Calculated properties

* CuMgSi in P31m, neutral copper-on-silicon antisite (next to 6 Cu and 3 Mg), 27-atom cell, μi = μi(pure element): LDA (remark: doubtful: it includes the strain energy of another functional's geometry) formation energy -0.06 eV
* Al2AuZr in P4/mmm, neutral aluminum-on-gold antisite, 32-atom cell, μi = μi(pure element): r2SCAN+D3(BJ)+SOC formation energy -0.03 eV
* TlYSeTe in R3m, neutral selenium self-interstitial, 28-atom cell, μi = μi(pure element): PBEsol formation energy 0.63 eV
* Bi2Ti6N in P-3m1, neutral hydrogen at an interstitial site, 27-atom cell, μi = μi(pure element): PBEsol formation energy -0.92 eV
* In4AgPd3Ba2 in C222, neutral vacant palladium site (4-fold site), 30-atom cell, μi = μi(pure element): AM05 (remark: doubtful: it includes the strain energy of another functional's geometry) formation energy 1.10 eV
* Ag4YMg6 in P-6m2, neutral vacant magnesium site (13-fold site), 33-atom cell, μi = μi(pure element): LDA (remark: doubtful) formation energy 1.46 eV
* Cd3Zn2S5 in Imm2, neutral Cd vacancy (site 1 of 2), 30-atom cell, from the pure elements: PBEsol formation energy 3.87 eV
* Ni2PdSi2 in P4/mbm, neutral palladium-on-nickel antisite, 30-atom cell, μi = μi(pure element): LDA (remark: doubtful: it includes the strain energy of another functional's geometry) formation energy 0.16 eV